Calculated properties

| Crystal | Space group | Case | Theory | Remark | ⁹¹Zr dipolar hyperfine term T (A∥ = a_iso + 2T) [MHz] |
|---|---|---|---|---|---|
| monoclinic ZrO2 | P2_1/c | complex formed by niobium substituting for zirconium and an oxygen monovacancy (Nb_Zr–V_O), charge 0, spin 1/2, on the O site with 4 Zr at a mean 2.21 Å, about C1 symmetry, nucleus: Zr with 6 O at 2.07 to 2.22 Å, 3.39 Å from the atom with the most spin | PBEsol on HSE06 geometries | hardly checked against measurements for such a metal; the isotropic part lacks core polarization | 1.57 |
| HfZrO4 | Pc | complex formed by fluorine substituting for oxygen and fluorine substituting for oxygen (F_O–F_O), polar orthorhombic phase, Hf and Zr in alternate (001) planes, charge +1, spin 1/2, on the O site with 1 Hf and 2 Zr at a mean 2.11 Å and the O site with 2 Hf and 1 Zr at a mean 2.11 Å, about C1 symmetry, nucleus: Zr with 5 O at 2.13 to 2.22 Å and 2 F at 2.18 to 2.33 Å, with the most spin | r2SCAN on HSE06 geometries | hardly checked against measurements for such a metal; this charge is never the stable one; the orbital term is left out, and may be large; the isotropic part lacks core polarization; in a test radical the isotropic part was over 25% off the all-electron value | -18.6 |